DFT results

formula; space group; method; remark; result; experiment
monoclinic Na3ScPu2Se6; C2/m; r2SCAN+rVV10; -; "scandium 3d occupation number per atom 1.6; plutonium 6d occupation number per atom 2.1; plutonium 5f occupation number per atom 5.3; barycentre of the filled part of the Pu 5f band referenced to the valence band edge Ev -0.89 eV; selenium 4p occupation number per atom 4.7; barycentre of the filled part of the Se 4p band referenced to the valence band edge Ev -2.81 eV"; -
Mg2MnMoO6; P1; r2SCAN+U; -; cell volume per atom 10.5 Å^3/atom; -
orthorhombic Cs2ZnSn3Se8; P212121; r2SCAN+rVV10; -; "convex hull distance ΔE_hull 0.0 meV/atom; E_coh 3.32 eV atom⁻¹; density ρ 4.83 g/cm^3; E_form (SOC) -0.802 eV atom⁻¹"; density = 4.822 g/cm³ (orthorhombic, calculated from X-ray cell)
monoclinic YTa3O9; P21/m; r2SCAN; -; "nearest-neighbour bond length d(Ta–O) 1.84 Å; nearest-neighbour bond length d(Y–O) 2.32 Å"; -
orthorhombic Pd5Pt6Zn; Immm; r2SCAN; metallic, and in good metals electrons carry most of the heat; "B/G ratio 3.75; speed of sound (longitudinal) 4.30 km/s; shear wave velocity 1.91 km/s; average sound velocity 2.15 km/s; T_Debye 260 K; minimum phonon thermal conductivity 0.74 W/(m·K)"; -
tetragonal MnNi2PdN; P4/mmm; r2SCAN + SOC; -; "magneto-crystalline anisotropy energy density K_MCA -2.75 MJ/m³; MCA energy -0.32 meV per magnetic atom; spin magnetization 1.03 T"; -
hexagonal BaAg4In6; P-6m2; r2SCAN; -; "nearest-neighbour bond length d(Ag–In) 2.83 Å; nearest-neighbour bond length d(Ba–In) 3.65 Å"; -
La2CoZnSb; P4/mmm; r2SCAN+rVV10; -; "imaginary part of the dielectric constant due to interband transitions at 0.5 eV 21; imaginary part of the dielectric constant due to interband transitions at 0.75 eV 30; imaginary part of the dielectric constant due to interband transitions at 1 eV 33; imaginary part of the dielectric constant due to interband transitions at 1.25 eV 23; imaginary part of the dielectric constant due to interband transitions at 1.5 eV 20; imaginary part of the dielectric constant due to interband transitions at 2 eV 17"; -